W at the Σ11 (113)[1-10] symmetric tilt grain boundary in fcc Rh (substituting for Rh, 1.19 solute atoms per nm²) was studied in PBEsol + Landauer transport (remark: the same calculation in r2SCAN missed its lab check on pure metals' clean boundaries; the solute hardly binds there; the solute's site lies off the boundary plane; may not be converged), where its solute-induced increase in specific grain boundary resistance equals 0.052 fΩ m², its specific resistance (resistance × area) equals 0.254 fΩ m², its electron reflection coefficient R (mean) equals 37.3 % and its Landauer conductance per unit area equals 1.472 ×10¹⁵ S/m².

the aqueous cleavage of the Hf-N bond of Hf(NH2)3-NHHf(NH2)3 (a cluster model of a nitrogen-rich nitride of Hf) by HF with H3O⁺ (3 additional explicit water molecules, 1 M preassociated etchant, incoming ligand binds to the metal first) was studied in PBE0-D3(BJ)/SMD//B3LYP-D4 (remark: this method missed its lab check; the change with temperature is unreliable; the metal has fewer neighbors than in many solids, so may react far more easily than its film; the metal may hold too few waters; ωB97M-V's barriers on metals are below measured ones; forms with a further bridge, which can be much lower, were left out), where its decadic logarithm of the Eyring–Polanyi rate per bond in s⁻¹ at 80 °C with the pre-formed etchant complex at 1 mol dm⁻³ equals 6.8.

the gas-phase reaction Cu(hfac)2(OMe2) → Cu(hfac)2 + Me2O (hfac: hexafluoroacetylacetonato) was studied in a collision-limit estimate on PBE0-D3(BJ) (remark: not checked against measurements), where its log₁₀ of the upper-bound high-pressure-limit rate coefficient in s⁻¹ at 200 °C equals 12.3.

gas-phase negative ion formation via e⁻ + SnF2Br → SnF2 + Br⁻ was studied in r²SCAN-D4//ωB97X-D3(BJ) (remark: not checked against measurements), where its thermochemical onset at 0 K equals -2.01 eV.

Within ωB97M-V//r²SCAN+rVV10, the reaction Zn* + 2 iPrOH(g) → Zn vacancy holding 2 H + Zn(OiPr)2(g) at a top Zn atom (originally bonded to 3 O) on ZnO(10-10) (wurtzite, P6_3mc, bare surface) (1.34 nm² surface cell) (remark: r2SCAN+rVV10 missed its lab check on which materials etch) is found to have an overall ΔE per removed atom of 0.80 eV.

Within r²SCAN on PBEsol geometries, Al randomly substituted for Mo in tetragonal Mo2N (I4_1/amd) (concentration 9% on the molybdenum sublattice, 6.2 per 100 sites overall) (remark: the perfect host distorts too; even the perfect host changes shape in PBEsol, so it may not keep this structure) is found to have an estimated relative weight of Mo states in the Fermi-level PDOS of 94 %, an estimated relative weight of N states in the Fermi-level PDOS of 6 % and an estimated relative weight of Al states in the Fermi-level PDOS of 0.0 %.

the aqueous species Ru(C2H8N2)(H2O)4³⁺ (octahedral, doublet, ligand bound by 2 amine N; ligand, in any protonation state: ethylenediamine) was studied in B3LYP-D4/C-PCM with 12 explicit outer waters, where its average bond distance between Ru and the amine N of the ligand equals 2.083 Å, its average Ru–O distance to the coordinated water molecules equals 2.069 Å, its number of hydrogen bonds accepted from the solute by outer-shell water molecules equals 10 and its number of solute–outer water hydrogen bonds with the solute as acceptor equals 1.

Al on Si's site next to N on O's site in alpha-quartz SiO2 (P3221) (charge 0, spin 1, about C1 symmetry, nucleus: Si with 3 O at 1.59 Å and 1 N at 1.77 Å, 1.77 Å from the atom with the most spin) was studied in hybrid DFT (HSE06), where its net unpaired spin inside the atomic Voronoi polyhedron equals 0.009 electrons, its s-projected spin magnetization within the atom's PAW sphere equals -0.006 electrons, its local p-channel spin population (PAW-sphere projection) equals -0.012 electrons and its integrated d spin density inside the atomic PAW sphere equals 0.007 electrons.

the reaction Ir(CH2CHCCH2)(Cp)* → Ir(Cp)* + CH2CHCCH2* on Ir(211) was studied in RPBE//rev-vdW-DF2, where its activation energy from the adsorbed reactant equals 0.23 eV.

Within transition-state theory on r²SCAN+rVV10, HfCl4 adsorbed on a full inhibitor layer of butyltrihydroxysilane (bound by Si(nBu)(OH)3 + NH2* → SiC4H11O3* + NH3; 3.4 per nm²) on amorphous Si3N4 with surface densities of 4.3 NH2 and 4.3 NH per nm² (1.16 nm² supercell) (remark: not checked against measurements; it binds more strongly between the inhibitors; one patch of a glass that a learned potential made; rates may be too high at low temperature; the slab has a lower form; with estimated vibrations) is found to have an Arrhenius desorption activation energy of the intact molecule at 250 °C of 1.06 eV, a lg(A/s⁻¹) for desorption of the undissociated molecule, T = 250 °C of 18.8, a log10 of the rate constant for non-dissociative desorption in s⁻¹ at 150 °C of 6.2, a log10 of the rate constant for non-dissociative desorption in s⁻¹ at 250 °C of 8.6 and a log10 of the rate constant for non-dissociative desorption in s⁻¹ at 350 °C of 10.3.

Within HSE06 on r²SCAN+rVV10 geometries, polar orthorhombic (Pca21) ZrO2 with Sn on 25% of the cation sites (stress-free, one quasi-random Zr24Sn8O64 cell, lowest unconstrained path found for polarization reversal in 32 formula units) is found to have a computed bandgap (at the transition state) of 5.4 eV.

the gas-phase reaction ScCp2(NHtBu) → ScCp2 + NHtBu was studied in r²SCAN-D4//PBE0-D3(BJ) (remark: not checked against measurements), where its bond dissociation enthalpy, ΔH_298 equals 335.8 kJ mol⁻¹.

the reaction 27/4 CoSi2(s) + Co(CO)3(NO)(g) → 1/4 Si3N4(s) + 31/4 CoSi(s) + 2 SiO2(s) + 3 SiC(s) was studied in r²SCAN+rVV10//rev-vdW-DF2 (remark: this method missed its lab check, putting depositions too far uphill), where its ΔE_elec of reaction equals -17.57 eV, its Gibbs free energy change at 200 °C for gaseous reactants and products each at 1 bar equals -15.63 eV, its Gibbs free energy change at 300 °C for gaseous reactants and products each at 1 bar equals -15.24 eV and its Gibbs free energy change at 400 °C for gaseous reactants and products each at 1 bar equals -14.85 eV.

An O atom (bonded to 1 In and 3 Zn; 3.05 Å from the defect) at an O vacancy (charge +2; the missing O was bonded to 2 In and 1 Ga; nearest metals In at 2.5 Å, In at 2.6 Å, Ga at 2.6 Å, Ga at 3.2 Å and Zn at 3.2 Å) in amorphous InGaZnO4 cooled from the melt at 3 K/ps was studied in HSE06 on r²SCAN geometries (remark: such values missed their lab check; a learned potential made the glass), where its electric quadrupole coupling constant C_Q of the O-17 nucleus equals 3.72 MHz.

The etch step *ReF5 + *F → ReF6(g) (the Re is an adatom, and takes F from the terrace) on (0001) surface of rhenium carrying 3.8 F per nm² on the terrace (1.05 nm² surface cell) was studied in r²SCAN+rVV10 (remark: the open-shell product is less sure), where its ZPVE correction to the reaction energy to the isolated products equals -0.01 eV.

a two-atom system of uncharged Li and V in free space (state: lowest found, ratio: interaction energy / unscreened nuclear repulsion energy) was studied in scalar-relativistic r²SCAN (remark: not checked against measurements), where its screening function at r = 0.3 Å equals 0.210, its screening function at r = 0.35 Å equals 0.168, its screening function at r = 0.4 Å equals 0.136 and its screening function at r = 0.45 Å equals 0.111.

The reaction Hf(NO3)4 → Hf(NO3)3* + NO3* on amorphous Al2O3 with 7.2×10¹⁴ OH/cm² (1.11 nm² supercell) was studied in ωB97M-V//r²SCAN+rVV10 (remark: not checked against measurements; one patch of a glass that a learned potential made; other bonds change too; the slab has a lower form), where its energy change from isolated reactants to adsorbed products, surface annealed equals -1.99 eV.

Within r²SCAN+rVV10, the band of the O-H stretch of OH bonded to Si (the lower in wavenumber of 2 such; one mode per cell) on a-Si2N2O with 1.7 NH2, 3.4 OH and 3.4 NH surface sites per nm² (cell area 1.2 nm²) (remark: not checked against measurements; one small patch, and a learned potential made the glass) is found to have a per-cell infrared absorption intensity for light polarized normal to the surface of 15 km/mol.

An O atom (bonded to 1 Ga and 2 Zn; 3.55 Å from the defect) at an O vacancy (charge 0; the missing O was bonded to 1 In and 2 Ga; nearest metals Ga at 1.2 Å, In at 1.9 Å, Ga at 2.1 Å, Ga at 3.3 Å and Zn at 3.4 Å) in amorphous In-Ga-Zn-O (In:Ga:Zn = 2:1:2) was studied in DFT (r2SCAN) (remark: such values missed their lab check; a learned potential made the glass; it may ionize in a larger cell), where its electric quadrupole coupling constant C_Q of the O-17 nucleus equals 5.28 MHz and its quadrupole asymmetry parameter η equals 0.43.

A Cl atom (bonded to Ti of the surface) of the adsorbed product of the step SiMe3Cl → SiMe3* + Cl* on bare (100) face of TiN (adsorbate coverage of 0.86 per nm²) was studied in RPBE ΔSCF on r²SCAN+rVV10 geometries (remark: not checked against measurements; the product may have lower forms), where its core-level Cl 2p3/2 binding-energy shift (relative to Cl bonded to Si in gaseous SiMe3Cl, after adding the adsorbate-free surface's work function) equals -4.42 eV.

Within r²SCAN-D4//ωB97X-D3(BJ), the gas-phase dissociation Mo(CNMe) → Mo + CNMe (CNMe: methyl isocyanide) (remark: not checked against measurements; a ground state's spin is unsure) is found to have a BDE(0 K) of 0.89 eV.

the O2 interstitial in amorphous Ga-Zn oxide with a cation ratio of Ga:Zn = 2:1 (located by a void, where at net charge 0 it sits as triplet molecular O2, one end forming a 2.44 Å Zn–O bond and the other O free of metal bonds, electron chemical potential at the CBM, referred to gaseous O2) was studied in HSE06 (relaxed in HSE06) (remark: a learned potential made the glass; not checked against measurements, and a related check on crystals missed; without dispersion; one site in one model), where its E_f (q = 0) equals 0.70 eV, its E_f (q = -1) equals -0.24 eV and its E_f (q = -2) equals -0.96 eV.

Nb(110) with one top-layer Nb atom replaced by N (N moves off-site on relaxation) was studied in RPBE on rescaled rev-vdW-DF2 geometries (remark: the same calculation in rev-vdW-DF2 missed its lab check on pure metals), where its E_subst for N replacing Nb, with μ(N) = E(NH3, gas) − (3/2)E(H2, gas) and μ(Nb) = E(solid Nb) per atom equals -0.12 eV and its ΔE_seg (this site minus the equivalent site at 4.6 Å depth) equals -1.22 eV.

the bcc Mo(110) / CrB-type ZrAl(001) junction (stacking from bottom to top, 14:5 coincidence cell, strain ≤ 2.1%, close-packed rows rotated by 7° from one crystal to the next) was studied in PBEsol + Landauer transport (remark: the same calculation in r2SCAN missed its lab check on sharp joins of pure metals; an idealized interface; a lower structure may exist), where its specific resistance (resistance × area) equals 2.22 fΩ m², its R̄ (incident from bottom Mo) equals 78.3 %, its mean backscattering probability for electrons from the upper ZrAl equals 40.7 % and its Landauer conductance per unit area equals 0.2682 ×10¹⁵ S/m².

a shorted capacitor of tetragonal (P42/nmc) Hf0.5Zr0.5O2 (100) between W(110) electrodes (8 cation planes thick, ordered alloy, clamped to the polar phase's lattice, pseudocubic indices, fourfold axis in the plane along the polar phase's long axis, bcc W strained to fit the film, abrupt single-domain model, at the narrower of its two interfaces) was studied in r²SCAN+rVV10 (remark: not checked against measurements), where its interfacial separation (outermost film cations to first electrode plane) equals 2.67 Å, its first-layer buckling of the electrode equals 0.25 Å, its Bader charge per unit area of the electrode half nearer the interface equals 1.99 e/nm², its mean Bader charge q_Bader of the film's outermost O equals -1.27 e and its Δz_max of the film's O beyond its outermost cations equals 1.18 Å.

Within r²SCAN+rVV10, the reaction Si-CH3 + H2O → Si-OH + CH4 of one molecule with one Si-CH3 bond in methyl-terminated OSG (SiCOH) with Me/Si ≈ 0.33 (Si30C10O55H30 cell) (one bond selected for low ETS, r = 1.83 Å, θ(Si–C–X) = 110°/111°/112°, nearest neighbors of attacked Si: 3 O and 1 C, of leaving C: 3 H and 1 Si) (remark: this method missed its lab check on reaction energies; the glass is a bond-switching model) is found to have a Gibbs free energy of reaction at 25 °C with the byproduct released to the gas phase and each gas at 1 bar of -1.25 eV, a Gibbs free energy of reaction at 400 °C with the byproduct released to the gas phase and each gas at 1 bar of -1.19 eV and a Gibbs free energy of reaction at 900 °C with the byproduct released to the gas phase and each gas at 1 bar of -1.10 eV.

Within rev-vdW-DF2, the surface reaction cyclo[C(CH2CH3)(SiCl)CHCHCHCH](ads) → EtCp(ads) + SiCl(ads) on NiSi(111) with mixed Ni/Si termination (remark: not checked against measurements; the surface itself rearranges) is found to have a ΔE of reaction with adsorbates at infinite separation of -0.87 eV.

rutile TiO2 ((110) film strained 50% of the way to the lattice of SnO2, space group Ima2, the ideal rutile cell's axes a ≤ b) was studied in DFT-LDA (remark: not checked against measurements; its symmetry isn't settled), where its a-axis lattice constant equals 4.557 Å, its unit cell parameter b equals 4.557 Å, its c-axis length equals 3.055 Å, its volume per f.u. equals 31.70 Å3 and its largest deviation of α, β or γ from 90° equals 2.1 degrees.

Within LAK ΔSCF on r²SCAN geometries, an In atom (with a share of the trapped electrons; neighbours O at 2.07, 2.13, 2.27 and 2.34 Å; nearest metal In at 2.97 Å; 1.72 Å from the defect) at an O vacancy (charge 0; the missing O was bonded to 4 In; nearest metals In at 1.7 Å, In at 2.1 Å, In at 2.2 Å, In at 2.4 Å and Ga at 3.4 Å) in amorphous In-Ga-Zn-O (In:Ga:Zn = 3:1:2) (remark: not checked against measurements; a learned potential made the glass; includes a lasting rearrangement of the glass) is found to have an EB(In 3d) − ⟨EB(In 3d, defect-free film)⟩ of -0.67 eV.

Within DFT (r2SCAN), the Σ3 (111)[1-10] symmetric tilt grain boundary in L12 Al3Sc (remark: not checked against measurements) is found to have a work of separation of 2.64 J/m^2.

A hydroxyl's O at interstitial H (charge -1; with two electrons trapped on metals) in amorphous In-Ga-Zn-O (In:Ga:Zn = 1:3:6) was studied in LAK on r²SCAN geometries (remark: such values missed their lab check; a learned potential made the glass; some sites may ionize in a larger cell; some sites include a lasting rearrangement of the glass; most sites are probably less stable than at charge +1), where its average magnitude of C_Q = e²qQ/h for ¹⁷O across 16 sites equals 5.66 MHz, its lowest absolute value of C_Q(¹⁷O) across 16 sites equals 4.18 MHz, its upper end of the range of ¹⁷O C_Q magnitudes across 16 sites equals 7.21 MHz, its SD (1σ) of abs(C_Q) for ¹⁷O over 16 sites equals 0.94 MHz, its site-averaged magnitude of C_Q for ¹⁷O coordinated to 1 Ga and 2 Zn (6 sites) equals 5.25 MHz and its size of the quadrupole coupling C_Q of ¹⁷O (mean over the 3 sites where it's bonded to 2 Zn) equals 5.72 MHz.

Within hybrid DFT (HSE06), a Hf substitutional on Cd in wurtzite CdSe (P6_3mc) (each chemical potential set to the energy per atom of the pure element) (remark: a hybrid suits this metal reservoir poorly; not checked against measurements) is found to have a formation energy ΔEf with the Fermi level at the center of the bandgap of -1.40 eV, a lowest-formation-energy charge state at midgap of 2 e and an E_f(q = +2, EF = E_VBM) of -2.98 eV.